| Compound | Symmetry | Functional | Remark | Largest {hkl} Wulff area fraction [%] |
|---|---|---|---|---|
| TaGeSi | P3212 | r2SCAN | 42% if the elements aren't told apart | 24.8 |